Computed values

diamond-cubic Ge, substitutional gold, net spin 0 μB at charge -1 and 1 μB at charge -2; DD-r2SCAN (remark: the spin is unsure; such values missed their lab check); ΔE_rel at q = -1, initial geometry q = -2 0.07 eV; electron–phonon coupling strength (Huang–Rhys factor) in charge state -1, from the geometry of charge state -2 6.2; effective mode energy in charge state -1, one-dimensional -1/-2 configuration coordinate 11 meV; ΔE_rel at q = -2, initial geometry q = -1 0.08 eV; electron–phonon coupling strength (Huang–Rhys factor) in charge state -2, from the geometry of charge state -1 6.8; effective mode energy in charge state -2, one-dimensional -1/-2 configuration coordinate 11 meV
reaction Ir(CH2CHCCH2)(Cp)* → Ir(Cp)* + CH2CHCCH2* on Ir(211); rev-vdW-DF2 (remark: this method puts whole depositions too far uphill); energy change of the surface reaction, each species adsorbed on its own -0.36 eV
amorphous SiOCN with 11 at.% H (Si40O40N18C10H14 model), reaction Si-N + HCl → Si-Cl + H-N of one molecule with one Si-N bond, at one 1.81 Å bond picked as typical, with the attacked Si bonded to 2 O and 2 N, and the leaving N to 3 Si at angles of 106° and 127° to the bond; PBE0-D3(BJ) on r2SCAN+rVV10 geometries (remark: the glass is a bond-switching model); calculated band gap at Γ of the host cell before the molecule is added 6.67 eV; calculated Eg(Γ) of the cell in the reactant complex 6.64 eV; calculated electronic gap of the cell at k = 0 in the transition state (TS) 6.20 eV; calculated Γ–Γ gap of the periodic cell in the product configuration 6.66 eV
am-InGaZnO4, Zn atom (bonded to 4 O; 3.56 Å from the defect) at an O vacancy holding two H (charge 0; as two H on metals; the missing O was bonded to 1 In and 2 Ga; nearest metals Ga at 2.0 Å, Ga at 2.0 Å, In at 2.4 Å, Zn at 2.9 Å and Zn at 3.0 Å); HSE06 on r2SCAN geometries (remark: such values missed their lab check; a learned potential made the glass); ⁶⁷Zn quadrupolar coupling constant C_Q 21.3 MHz
[SbCl(OH)5]⁻(aq), octahedral, singlet; B3LYP-D4/C-PCM with no outer waters; highest vibrational wavenumber in the harmonic approximation 3778 1/cm
Ta- and N-doped o-HfO2 (Pca2₁), Ta on 3.12% of cation sites and N on 1.56% of anion sites, stress-free, one quasi-random Hf31TaO63N cell, uniform polarization reversal with oxygen crossing the cation planes, through Pbcm; PBEsol (remark: the same calculation in r2SCAN+rVV10 missed its lab check; real films switch at far lower fields); intrinsic Ec from the steepest slope of the path (forward) 20.8 MV/cm; Ec,int from the path's maximum slope, backward direction 20.7 MV/cm
gaseous RuHCl3⁻, doublet, anion of: trichlorohydridoruthenium; B2GP-PLYP-D3(BJ)//ωB97X-D3(BJ) (remark: a ground state's spin is unsure; spin-contaminated); electronic energy of the quartet relative to the doublet 0.01 eV
amorphous In-Ga oxide (In:Ga = 1:1), Ga atom (neighbours O at 1.81, 1.84, 1.85 and 1.89 Å; nearest metal Ga at 3.08 Å; 4.64 Å from the defect) at an O vacancy (charge +1; the missing O was bonded to 3 Ga; nearest metals Ga at 2.0 Å, Ga at 2.0 Å, Ga at 2.4 Å, In at 3.4 Å and Ga at 3.7 Å); LAK on r2SCAN geometries (remark: a learned potential made the glass; it may ionize in a larger cell; this form is never the stable one in HSE06); atomic s spin population ρs in the PAW sphere 0.006 electrons; α minus β p-electron population in the atom's PAW sphere 0.005 electrons; d-orbital spin population in the atom's PAW sphere 0.001 electrons